HSE06@PBE predicts that Na₃SbO₃ (I4̄3m) has a theoretical band gap of 4.07 eV. DFT (PBE) predicts that NbVO₅ (Cc) (+4.5% uniaxial strain along [001]) has a longest distance from Nb to its first shell of neighbours of 2.320 Å and a mean transverse strain of -0.866 %.